Crystal, Symmetry, Case, Functional, Remark, Result
amorphous In-Ga-Zn oxide (In:Ga:Zn = 1:1:2), -, "Zn atom (bonded to 4 O; 3.50 Å from the defect) at an O vacancy (charge +2; the missing O was bonded to 3 In and 1 Zn; nearest metals In at 2.1 Å, In at 2.2 Å, Zn at 2.4 Å, In at 2.8 Å and Zn at 3.5 Å)", LAK on r2SCAN geometries, such values missed their lab check; a learned potential made the glass; includes a lasting rearrangement of the glass, ⁶⁷Zn NQCC (C_Q) -27.9 MHz
single W adatom on a MoSe2 monolayer, -, -, rev-vdW-DF2, "the same calculation in r2SCAN+rVV10 missed its lab check on metal adatoms; the adatom is metastable, as it's lower once it enters or rearranges the surface", adsorption energy relative to the free atom (negative = bound) -1.736 eV
Cu substituting for Si at the Σ5 (310)[001] symmetric tilt grain boundary in diamond-cubic Si, -, "charge number 0, interfacial solute concentration of one atom per 0.94 nm^2", DD-PBE0, not checked against measurements, "E_seg at the most favorable segregation site, relative to a substitutional site in bulk Si (negative if bound) -0.72 eV"
a-InGaZnO4, -, "In atom (bonded to 4 O and 1 H; to 5 O without the defect; 1.88 Å from the defect) at interstitial H (charge -1; as H on metal; nearest metals Ga at 1.8 Å, In at 1.9 Å, Ga at 2.7 Å, Zn at 3.0 Å and In at 3.1 Å)", r²SCAN, "not checked against measurements; a learned potential made the glass; usually not the lowest form at this charge; without the cell's charged background, about 0.2 eV higher per unit of positive charge; with the core hole its sign may differ", initial-state In 1s core-level binding energy shift relative to the In average in the defect-free film 0.03 eV; initial-state In 1s core-level binding energy shift relative to the same atom in the defect-free structure 0.02 eV
t-phase HfO2 (P42/nmc) with 12.5% Al (cation-site basis) and 3.12% compensating O vacancies (O-site basis), -, "Hf28Al4O62 SQS supercell, one configuration, matched to the polar phase's (001) plane at 0% biaxial strain, own lowest-energy orientation", DFT-LDA, "the same calculation in r2SCAN+rVV10 missed its lab check; the tetragonal cell is distorted, and is tetragonal only on average; functionals disagree widely", "one third of the trace of the static dielectric tensor at fixed strain 23.7; zero-frequency out-of-plane permittivity, strain-clamped, with in-plane fourfold axis 24.7; lowest principal clamped static permittivity ε^S 18.3; median principal value of the static relative permittivity tensor, constant strain 24.5; largest principal low-frequency dielectric constant, clamped (fixed strain) 28.4"
amorphous In-Zn oxide (In:Zn = 1:3), -, "O atom (bonded to 2 In and 1 Zn; to 3 In and 1 Zn without the defect; 3.66 Å from the defect) at interstitial H (charge -1; as a hydroxyl; nearest metals Zn at 2.4 Å, Zn at 2.4 Å, In at 2.5 Å, In at 2.6 Å and Zn at 3.4 Å)", HSE06 on r2SCAN geometries, "such values missed their lab check; a learned potential made the glass; it may ionize in a larger cell; metals trap two of the electrons, and in HSE06 such forms are almost never as stable as charge +1", C_Q(¹⁷O) 5.57 MHz
α-cristobalite SiO2(101) surface with 4.9 single silanol groups per nm², -, "C atom (in C7H12NOZr; bonded to H, 2 C and Zr; one of 5 alike) of the adsorbed product of the step O-Zr(C5H5)(NMe2)2* + H2O → O-Zr(C5H5)(NMe2)(OH)* + HNMe2 (earlier: ZrCp(NMe2)3 binds at O-H and loses NMe2 as HNMe2), surface concentration Γ = 0.61 nm⁻²", r2SCAN on r2SCAN+rVV10 geometries, the product may have lower forms, ground-state q_Bader(C) -0.16 e; q_Bader(C) with the core hole (hole charge included) -1.27 e; Bader electrons gained by the adsorbate upon core-hole creation (overestimates the charge transfer) 0.09; initial-state ΔBE(C 1s) range across like atoms (max − min) 0.11 eV
amorphous Y2Si2O7, -, "reaction Si-O + H2O → Si-OH + H-O of one molecule with one Si-O bond, at one 1.57 Å bond picked for a low transition state, with the attacked Si bonded to 4 O, and the leaving O to 1 Si and 1 Y at an angle of 139° to the bond", rev-vdW-DF2 on r2SCAN+rVV10 geometries, "barely checked against measurements; a learned potential made the glass; other bonds change too; probably about 0.2 eV too low, to judge by coupled cluster on molecules; the search is unsure in glasses with a metal; the highest of 2 saddles; the attacked bond doesn't fully break; includes a lasting rearrangement of the glass; a higher saddle may lie on the way", reaction barrier measured from the free molecule and the empty glass 0.06 eV
bare rutile TiO2(110), -, "ordered monolayer of the phosphonic acid C8H19O3P (R-PO(OH)2 → RPO3H* + H*, R = octyl, H* on a surface anion)", rev-vdW-DF2, "not checked against measurements; sensitive to the slab's thickness; a small difference, which magnifies errors; at one density or more, not every molecule is bonded to the surface; at one density or more, protons moved, so the layer isn't quite the equation's product", reaction energy per additional molecule as coverage goes from 3.49 to 5.23 nm⁻² (negative if favourable) -1.5 eV
"slab model of the orthorhombic Pca21 Hf0.5Zr0.5O2 (011) surface (free-standing, 8 cation layers)", -, "polar c axis, layer-by-layer Hf/Zr ordering, 2 adsorbed H2O per face per 37 Å² surface unit cell", r2SCAN+rVV10, not checked against measurements, energy of the parent bulk crystal relative to the bulk monoclinic (P21/c) phase 38.7 meV per cation
gas-phase reaction PMe2(vinyl) → PMe2 + vinyl, -, -, CCSD(T)//PBE0-D3(BJ), not checked against measurements, BDE_298 344.0 kJ/mol
free-standing monolayer h-BN with a single N vacancy, -, in a periodic sheet of 71 atoms, HSE06-D3(BJ) on r2SCAN+rVV10 geometries, -, total magnetic moment 1 μB; calculated gap between the filled and empty levels at Γ 1.85 eV
4H-SiC, P63mc, "Y on Si's site, 4H polytype, charge 0, spin 1/2, on the quasi-cubic site of Si, about Cs symmetry, nucleus: C with 4 Si at 1.86 to 1.89 Å, 2.91 Å from the atom with the most spin, mean of 2 alike", r2SCAN on HSE06 geometries, in a test radical the isotropic part was over 25% off the all-electron value, A_iso(¹³C) 4.18 MHz; anisotropic ¹³C HFC A_aniso (A∥ = A_iso + 2A_aniso) 1.94 MHz
"Σ3 (112) symmetric tilt grain boundary about the [1-10] axis in CsCl-type NiAl, with Sn substituting for Al", -, solute concentration per unit boundary area: 2.49 nm⁻², r2SCAN + Landauer transport, this method missed its lab check on pure metals' clean boundaries; may not be converged, segregation-induced change in GB specific resistance 0.031 fΩ m²; resistance-area product 0.322 fΩ m²; average electron reflection coefficient 25.2 %; Landauer G/A 0.7831 ×10¹⁵ S/m²
dissociation of adsorbed SiHF into SiF* and H* on Si-terminated NbSi2(10-12), -, -, RPBE//rev-vdW-DF2, not checked against measurements; the surface itself rearranges, "reaction energy E_rxn, non-interacting separate adsorbates -0.45 eV"
bimolecular gas-phase insertion step SiH2 + SiH3N(CH3)2 → CH3N(CH3)SiH2SiH3, -, -, CCSD(T)//ωB97X-D3(BJ), -, H(products) − H(reactants) at 298 K -219.7 kJ/mol
(0001)-oriented β-Si3N4 with surface concentrations of 6.0 × 10¹⁴ NH2/cm² and 6.0 × 10¹⁴ NH/cm², -, "Si atom (bonded to 2 F, and to N of the surface) of intact adsorbed SiF2, surface concentration Γ = 0.67 nm⁻²", r2SCAN on r2SCAN+rVV10 geometries, "at best metastable, as a reacted form is lower", ground-state q_Bader(Si) 1.71 e; q_Bader(Si) with the core hole (hole charge included) 2.06 e; Bader electrons gained by the adsorbate upon core-hole creation (overestimates the charge transfer) 0.36
gas-phase dissociative electron attachment e⁻ + IrMe3 → IrMe2⁻ + CH3, -, -, PBE0-D3(BJ)//ωB97X-D3(BJ), not checked against measurements; a ground state's spin is unsure, thermochemical reaction threshold ΔE(0 K) 1.74 eV
Co, "P63/mmc, No. 194", "O at an interstitial site, FM state, most stable position, O 6-fold coordinated to Co", RPBE, "rough, from a coarse k-mesh", relaxation volume ΔV_rel 10.1 Å³
clean Mo(110), -, "MoO2Br2 adsorbed on a full inhibitor layer of (dimethylamino)trimethylsilane (bound by SiMe3(NMe2) → SiC5H14N* + ½ H2; 2.0 per nm²), less one molecule per cell,, A = 1.54 nm², P = 10 Pa", transition-state theory on optB88-vdW//r2SCAN+rVV10, not checked against measurements; with estimated vibrations, "log10 of the equilibrium fractional coverage of the molecular (non-dissociated) precursor state at 400 °C, ignoring its reactions 0.0"
antipolar orthorhombic (Pbca) HfO2 with Al on 6.25% of the cation sites and compensating vacancies on 1.56% of the O sites, -, "clamped to the polar phase's (001) plane at -2% biaxial strain, in its own lowest orientation, one quasi-random Hf30Al2O63 cell", HSE06 on r2SCAN+rVV10 geometries, not checked against measurements, relative energy with respect to the ferroelectric Pca2_1 film -25.8 meV per formula unit
wurtzite Al0.75Sc0.25N with La on 2.08% of the cation sites, -, "stress-free, one quasi-random Al35Sc12LaN48 cell", r2SCAN+rVV10, -, effective coordination number of Al 4.0; mean bond length of aluminum atoms 1.905 Å; effective coordination number of Sc 4.0; mean bond length of scandium atoms 2.077 Å; effective coordination number of La 4.0; mean bond length of lanthanum atoms 2.307 Å
gaseous GeH2Cl2, -, name: dichlorogermane, CCSD(T)//ωB97X-D3(BJ), not checked against measurements, IE_ad 11.03 eV; EA_ad 0.87 eV; negative-ion vertical detachment energy 2.94 eV
polar orthorhombic (Pca21) HfO2 with Al on 12.5% of the cation sites and Ta on 12.5% of the cation sites, -, "stress-free, one quasi-random Hf24Al4Ta4O64 cell, uniform polarization reversal through the tetragonal structure", r2SCAN+rVV10, "not checked against measurements; the tetragonal structure is no minimum here, so the path may pass by others", "energy barrier to polarisation reversal, ΔE_b 36.3 meV per formula unit; energy difference between the reversed and initial states at fixed dopant positions -11.7 meV per formula unit; ferroelectric polarization P_s along c, half of the total reversal 2P_s 34.3 μC cm⁻²"